Crystal & Case & Theory & Remark & Lower bound on log10(r$_{uptake}$ on Mo(110) / r$_{uptake}$ on SiO$_2$) at 250 °C & Lower bound on log10(r$_{uptake}$ on Mo(110) / r$_{uptake}$ on SiO$_2$) at 350 °C & Upper bound of log_10(r_Mo(110)/r_SiO$_2$), r = uptake rate, at 250 °C & Upper bound of log_10(r_Mo(110)/r_SiO$_2$), r = uptake rate, at 350 °C \\
\hline
bare Mo(110) as against amorphous SiO$_2$ with 4.1 × 10¹⁴ OH/cm² & initial uptake of tricarbonyl(trimethylenemethane)ruthenium after the inhibitor pyridine (100 Pa; a layer with a one-molecule gap in each cell wherever it stays), p$_{precursor}$ = 10 Pa & transition-state theory on optB88-vdW//r2SCAN+rVV10 (no better than guessing on published processes) & r2SCAN+rVV10 missed its lab check on sticking probabilities; first steps on ideal surfaces, not a film's selectivity; one patch of a glass that a learned potential made; the limits are for a further step that takes 1 s or no time; the reference surface relaxed to a lower form; the slab has a lower form; this approach missed its lab check on selectivity; uptake on Mo(110) is rough & -6.0 & -5.3 & -3.8 & -1.3 \\